First-principles data

Crystal  Space group  Method  Result  observed
Li2CrO2  Immm  r²SCAN+U shifted to the HSE06 gap  refractive index at 589 nm for light polarized along a 1.99; refractive index at 589 nm for light polarized along b 2.19; refractive index for 589 nm light polarised parallel to the c-axis 1.92  -
B₄CuLi₆O₁₀  P-1, triclinic  r²SCAN shifted to the HSE06 gap  n (λ = 589 nm, E at 43° to c) 1.51; refractive index n at 51° from [010] (λ = 589 nm) 1.63; index of refraction at 35° to the a-axis for a wavelength of 589 nm 1.66  -
Cs₃Np₂ScTe₆  C2/m, monoclinic  r²SCAN+rVV10 shifted to the HSE06 gap  refractive index at 589 nm normal to the ab plane 2.61; refractive index at 589 nm for light polarized along a 3.21; refractive index at 589 nm for light polarized along b 3.53  -
As₂MnSr₂  Ibam, orthorhombic  r²SCAN+rVV10 shifted to the HSE06 gap  refractive index at 589 nm for light polarized along a 3.72; refractive index at 589 nm for light polarized along b 3.71; refractive index for 589 nm light polarised parallel to the c-axis 4.06  -
Lu₂O₂Po  I4/mmm, tetragonal  r²SCAN shifted to the HSE06 gap + spin-orbit coupling  n_⊥c (λ = 589 nm) 3.31; refractive index for 589 nm light polarised parallel to the c-axis 2.67  -
CaHfN2  R-3m  r²SCAN shifted to the HSE06 gap  n_⊥c (λ = 589 nm) 3.13; refractive index for 589 nm light polarised parallel to the c-axis 2.97  -
Na4U3RuN8  R-3m  r²SCAN shifted to the HSE06 gap  n_⊥c (λ = 589 nm) 3.87; refractive index for 589 nm light polarised parallel to the c-axis 2.47  -
Co2O3  Pbca  r²SCAN+U shifted to the HSE06 gap  refractive index at 589 nm for light polarized along a 2.84; refractive index at 589 nm for light polarized along b 2.90; refractive index for 589 nm light polarised parallel to the c-axis 2.84  -
CaO₆PtSr₃  R-3c, rhombohedral  r²SCAN shifted to the HSE06 gap  n_⊥c (λ = 589 nm) 2.05; refractive index for 589 nm light polarised parallel to the c-axis 2.11  -
InSe  C2/m  r²SCAN+rVV10 shifted to the HSE06 gap  refractive index at 589 nm for light polarized along b 2.85; n (λ = 589 nm, E at 19° to c) 3.11; index of refraction at 13° to the a-axis for a wavelength of 589 nm 3.76  -
AsI₆Li₂Rb  R-3, rhombohedral  r²SCAN+rVV10 shifted to the HSE06 gap  n_⊥c (λ = 589 nm) 2.46; refractive index for 589 nm light polarised parallel to the c-axis 2.34  -
Ac2PH2Cl  P-3m1  r²SCAN shifted to the HSE06 gap  n_⊥c (λ = 589 nm) 2.83; refractive index for 589 nm light polarised parallel to the c-axis 2.72  -
Bi₂Cs₃LaSe₆  C2/m, monoclinic  r²SCAN+rVV10 shifted to the HSE06 gap  refractive index at 589 nm normal to the ab plane 2.79; refractive index at 589 nm for light polarized along b 3.08; refractive index at 589 nm for light polarized along a 3.09  -
CdO (cadmium oxide)  P4₂/mnm, tetragonal  r²SCAN shifted to the HSE06 gap  n_⊥c (λ = 589 nm) 2.15; refractive index for 589 nm light polarised parallel to the c-axis 2.08  CdO (Fm-3m): refractive index 2.55 (at 589 nm); CdO (rock salt): refractive index 2.49
HgLa₂O₈Os  C2/m, monoclinic  r²SCAN shifted to the HSE06 gap  refractive index at 589 nm for light polarized along b 2.95; index of refraction at 34° to the a-axis for a wavelength of 589 nm 3.15; n (λ = 589 nm, E at 39° to c) 3.39  -
PmAcS3  Pnma  r²SCAN+rVV10 shifted to the HSE06 gap  refractive index at 589 nm for light polarized along a 2.67; refractive index at 589 nm for light polarized along b 2.70; refractive index for 589 nm light polarised parallel to the c-axis 2.71  -